| formula | symmetry | functional | result | experimental value |
|---|---|---|---|---|
| NiCoAlO4 | P2/c | r²SCAN+U | mass density 5.31 g/cc; energy relative to competing phases 33 meV per atom | - |
| Co2(OH)3Cl | R-3m | r2SCAN | mass density 3.51 g/cc; energy relative to competing phases -8 meV per atom; E_coh per atom 4.03 eV atom⁻¹ | - |
| tetragonal OSZr | P4/nmm, #129 | r2SCAN | mass density 5.60 g/cc; energy relative to competing phases 29 meV per atom; E_coh per atom 6.60 eV atom⁻¹ | OSZr (cubic, P213): density = 4.87 g/cm³ |
| F4FeTl | P4/mmm, #123 | r²SCAN+U | mass density 5.80 g/cc; energy relative to competing phases 26 meV per atom | - |
| BaAg2SiS4 | I222 | r²SCAN+rVV10 | mass density 4.67 g/cc; energy relative to competing phases -25 meV per atom; E_coh per atom 4.28 eV atom⁻¹ | - |
| AsKMn2S | Cmcm, #63 | r2SCAN | mass density 3.69 g/cc; energy relative to competing phases -31 meV per atom; E_coh per atom 3.57 eV atom⁻¹ | - |
| Nb3S6Sn | P6322, #182 | r2SCAN | mass density 4.60 g/cc; energy relative to competing phases -36 meV per atom; E_coh per atom 5.21 eV atom⁻¹; density of states at the Fermi level 0.29 per eV per atom | Nb3S6Sn (hexagonal, Sn-intercalated NbS2): density = 4.707 g/cm³ (calculated from X-ray cell) |
| zinc-blende InSb | - | r2SCAN | mass density 5.58 g/cc; energy relative to competing phases -233 meV per atom; E_coh per atom 2.72 eV atom⁻¹; density of states at the Fermi level 0.001 per eV per atom | density = 5780 kg/m³ (zincblende, 298 K), cohesive energy = 128 kcal/mol (four-coordinate structure) |